Computed values

PBE0 predicts that AlY5Si6O21 in C2 has a static relative permittivity of 9.3.
r2SCANh predicts that NaBa24N8F23 in Cm has a calculated energy gap of 0.73 eV.
HSE06 predicts that Rb6Ta5V5O28 in Pm has a calculated energy gap of 3.27 eV.
r2SCAN predicts that the (20-21) face of intermetallic YHfRe4 in P63mc has a surface formation energy of 2.75 J m⁻².
r2SCAN gives ordered In0.2Al0.8As in P21 a magnetization M of 0.00 μB/atom.
PBEsol predicts that ordered Na2Ba0.75Sr0.25MgP2O8 in P-3 has a density ρ of 3.82 g/cm3.
r2SCAN+rVV10 predicts that Pb3TaF11 (lead tantalum fluoride) in Fmmm has an E_form of -3.00 eV/atom.
r2SCAN+rVV10 predicts that NaTaSe2 (sodium tantalum selenide) in P-6m2 has a density ρ of 7.50 g/cm3, a decomposition energy ΔEd (compound minus competing phases) of 15 meV atom⁻¹ and a cohesive energy of 4.81 eV/atom.
r2SCAN predicts that intermetallic LuRuAl in Pnma has a density ρ of 9.28 g/cm3, a decomposition energy ΔEd (compound minus competing phases) of 15 meV atom⁻¹, a cohesive energy of 5.36 eV/atom and a total density of states (TDOS) at EF of 0.60 per eV per atom.
r2SCAN+rVV10 predicts that Hg5Cd12GeSe6S12 in P1 has a bulk modulus B0 of 52 GPa.
r2SCAN+D4 gives TaSe2 (tantalum selenide) in P-62c a sliding energy barrier of 0.14 meV/Å² and an interlayer sliding barrier (at the harder gap if there are two) of 0.14 meV/Å².
r2SCAN predicts that intermetallic Ni2IrPt2 in R-3m has a modulus of elasticity in shear of 109 GPa and an E-modulus of 284 GPa.
r2SCAN+rVV10 gives RhBiSb (rhodium bismuth antimonide) in P21/c a magnetization M of 0.00 μB/atom.
r2SCAN+rVV10, against HSE06's band edges predicts that P on S's site in CdBeS2 in P41212 has a depth of the defect's deepest level from the nearer band edge of 1.30 eV, a defect donor level below the conduction band edge of 2.43 eV, an acceptor level above the VBM of 1.30 eV, a classical barrier for nonradiative carrier capture of 1.46 eV and a photon energy at the acceptor emission maximum of 1.74 eV.
r2SCAN predicts that Ho2SiO4Te in Pbcm has an atomic volume of 14.5 Å³ per atom.
r2SCAN gives the (101) face of MgAl3SnN5 (magnesium aluminum tin nitride) in I-4 (remark: may be polar) a surface formation energy of 2.51 J m⁻².